{"compound": "NaAgLiSb", "space_group": "P6₃mc, No. 186", "system": "(0001) in-plane biaxial strain of +1%, no out-of-plane cell relaxation", "method": "PBEsol", "strain energy [meV atom⁻¹]": 1.252, "avg. in-plane stress (+ = tension) [GPa]": 0.916}
{"compound": "alpha-germanium(II) telluride", "system": "under +0.75% shear between [0001] and [11̄00]", "method": "r2SCAN", "strain energy [meV atom⁻¹]": 0.130, "σ_shear [GPa]": 0.187}
{"compound": "hcp Ir", "space_group": "P63/mmc", "system": "+1.2% biaxial strain in the (11-20) plane", "method": "PET-OMat-S (machine-learned potential)", "strain energy [meV atom⁻¹]": 7.523, "avg. in-plane stress (+ = tension) [GPa]": 6.812}
{"compound": "Hf2SnPtSe8", "space_group": "P2/m", "system": "-2.4% uniaxial strain along [100]", "method": "HSE06+D3(BJ)", "strain energy [meV atom⁻¹]": 3.510, "longitudinal stress in uniaxial tension (+) or compression (−) [GPa]": -2.084}
{"compound": "BaPt₂As", "space_group": "I4̄2d, No. 122", "system": "-2% uniaxial strain parallel to [110]", "method": "LDA", "strain energy [meV atom⁻¹]": 1.325, "longitudinal stress in uniaxial tension (+) or compression (−) [GPa]": -0.808}
{"compound": "CdHgZn2S4", "space_group": "R3m", "system": "-3% uniaxial strain along [11-20]", "method": "PBEsol", "strain energy [meV atom⁻¹]": 3.970, "longitudinal stress in uniaxial tension (+) or compression (−) [GPa]": -1.930}
{"compound": "CsTlIn₂I₄", "space_group": "P2/m, No. 10", "system": "+0.5% uniaxial strain parallel to [010]", "method": "r2SCAN", "strain energy [meV atom⁻¹]": 0.028, "longitudinal stress in uniaxial tension (+) or compression (−) [GPa]": 0.038}
{"compound": "Al₂Tl₂SSe₃", "space_group": "P3m1, No. 156", "system": "-2% (0001) biaxial strain", "method": "r2SCAN", "strain energy [meV atom⁻¹]": 7.457, "avg. in-plane stress (+ = tension) [GPa]": -2.681}
{"compound": "LiScSn₂O₆", "space_group": "R3, No. 146", "system": "-2.4% uniaxial strain parallel to [0001]", "method": "N12", "strain energy [meV atom⁻¹]": 4.114, "longitudinal stress in uniaxial tension (+) or compression (−) [GPa]": -4.478}
{"compound": "ordered MgSe₀.₅Te₀.₅", "space_group": "I4̄2d, No. 122", "system": "(001) in-plane biaxial strain of +2.4%, no out-of-plane cell relaxation", "method": "MACE-MPA-0 (machine-learned potential)", "strain energy [meV atom⁻¹]": 9.328, "avg. in-plane stress (+ = tension) [GPa]": 1.936}
{"compound": "Hf2SnSe6", "space_group": "P-3m1", "system": "+1.5% biaxial strain in the (0001) plane, other dimensions held", "method": "rVV10", "strain energy [meV atom⁻¹]": 4.719, "avg. in-plane stress (+ = tension) [GPa]": 1.855}
{"compound": "Ag₂HgGeS₂Te₂", "space_group": "C2, No. 5", "system": "-1.5% uniaxial strain parallel to [010]", "method": "PBEsol", "strain energy [meV atom⁻¹]": 0.441, "longitudinal stress in uniaxial tension (+) or compression (−) [GPa]": -0.352}
{"compound": "yttrium dialuminide", "space_group": "P6/mmm, No. 191", "system": "+1% (0001) biaxial strain", "method": "TPSS", "remark": "doubtful", "strain energy [meV atom⁻¹]": 1.973}
{"compound": "litharge (plumbous oxide)", "system": "under uniaxial strain of +1.6% in the [100] direction, other dimensions fixed", "method": "r2SCAN+rVV10", "strain energy [meV atom⁻¹]": 1.170, "longitudinal stress in uniaxial tension (+) or compression (−) [GPa]": 1.167}
{"compound": "BiGaO₃", "space_group": "Cm, No. 8", "system": "-1% (001) biaxial strain", "method": "MACE-MPA-0 (machine-learned potential)", "strain energy [meV atom⁻¹]": 1.696, "avg. in-plane stress (+ = tension) [GPa]": -2.022}
{"compound": "Cd2SSe", "space_group": "R3m", "system": "+1.5% biaxial strain in the (0001) plane", "method": "PET-OMat-S (machine-learned potential)", "strain energy [meV atom⁻¹]": 3.278, "avg. in-plane stress (+ = tension) [GPa]": 1.236}
{"compound": "CaSc₂ZrO₆", "space_group": "R3, No. 146", "system": "under +1.2% shear between [112̄0] and [0001]", "method": "MACE-MPA-0 (machine-learned potential)", "strain energy [meV atom⁻¹]": 0.376, "σ_shear [GPa]": 0.780}
{"compound": "Li5HF4", "space_group": "R-3m", "system": "+3% biaxial strain in the (0001) plane, other dimensions held", "method": "PBEsol", "strain energy [meV atom⁻¹]": 7.022, "avg. in-plane stress (+ = tension) [GPa]": 4.364}
{"compound": "ordered Mg₀.₇₅Zn₀.₂₅O", "space_group": "R3̄m, No. 166", "system": "-0.5% uniaxial strain parallel to [0001]", "method": "rigid-ion Morse (force field)", "strain energy [meV atom⁻¹]": 0.201, "longitudinal stress in uniaxial tension (+) or compression (−) [GPa]": -1.364}
{"compound": "chalcopyrite zinc tin diarsenide", "space_group": "I4̄2d, No. 122", "system": "-0.8% uniaxial strain parallel to [001]", "method": "PBEsol+U", "strain energy [meV atom⁻¹]": 0.296, "longitudinal stress in uniaxial tension (+) or compression (−) [GPa]": -0.475}
{"compound": "AlSiCN", "space_group": "P3m1, No. 156", "system": "-0.8% uniaxial strain parallel to [112̄0]", "method": "PBEsol", "strain energy [meV atom⁻¹]": 0.867, "longitudinal stress in uniaxial tension (+) or compression (−) [GPa]": -3.252}
{"compound": "tetragonal cuprous mercuric iodide", "system": "+1.5% uniaxial strain parallel to [001]", "method": "LDA", "strain energy [meV atom⁻¹]": 0.379, "longitudinal stress in uniaxial tension (+) or compression (−) [GPa]": 0.249}
{"compound": "chalcopyrite cadmium silicon diarsenide", "system": "under +1.5% shear between [110] and [001]", "method": "SCAN+rVV10", "strain energy [meV atom⁻¹]": 0.413, "σ_shear [GPa]": 0.680}
{"compound": "YInGe₂O₇", "space_group": "C2, No. 5", "system": "+1% (001) biaxial strain", "method": "r2SCAN", "strain energy [meV atom⁻¹]": 1.532, "avg. in-plane stress (+ = tension) [GPa]": 1.825}
{"compound": "silver(II) sulphate", "space_group": "P1̄, No. 2", "system": "+3% (010) biaxial strain", "method": "PET-OMAD-S (machine-learned potential)", "strain energy [meV atom⁻¹]": 2.611, "avg. in-plane stress (+ = tension) [GPa]": 0.965}
{"compound": "Ag2O3", "space_group": "Fdd2", "system": "-2% biaxial strain in the (100) plane", "method": "optB88-vdW", "remark": "doubtful: it relaxed to a cell whose proportions differ from the given one's by over 8%", "strain energy [meV atom⁻¹]": 5.059, "avg. in-plane stress (+ = tension) [GPa]": -3.225}
{"compound": "2H-tungsten(IV) telluride", "space_group": "P6₃/mmc, No. 194", "system": "-0.8% uniaxial strain parallel to [0001]", "method": "vdW-DF-cx", "strain energy [meV atom⁻¹]": 0.157, "longitudinal stress in uniaxial tension (+) or compression (−) [GPa]": -0.334}
{"compound": "ordered In₀.₂₅Al₀.₇₅Sb", "space_group": "P3m1, No. 156", "system": "+3% (112̄0) biaxial strain", "method": "r2SCAN", "strain energy [meV atom⁻¹]": 18.39, "avg. in-plane stress (+ = tension) [GPa]": 3.091}
{"compound": "NiAs-type MgTe", "space_group": "P63/mmc", "system": "+4.5% shear strain between [1-100] and [11-20]", "method": "PBEsol", "strain energy [meV atom⁻¹]": 3.586, "σ_shear [GPa]": 0.990}
{"compound": "chalcopyrite MgSiN2", "space_group": "I-42d", "system": "+4.5% uniaxial strain along [110]", "method": "GAM", "strain energy [meV atom⁻¹]": 12.85, "longitudinal stress in uniaxial tension (+) or compression (−) [GPa]": 8.561}
{"compound": "wurtzite-derived Mg₂SbN₃", "system": "under uniaxial strain of -2.4% in the [001] direction, other dimensions fixed", "method": "r2SCAN", "strain energy [meV atom⁻¹]": 5.014, "longitudinal stress in uniaxial tension (+) or compression (−) [GPa]": -4.679}
{"compound": "NaCl-type cadmium(II) selenide", "system": "-1% (001) biaxial strain", "method": "HSE12", "strain energy [meV atom⁻¹]": 1.966, "avg. in-plane stress (+ = tension) [GPa]": -1.412}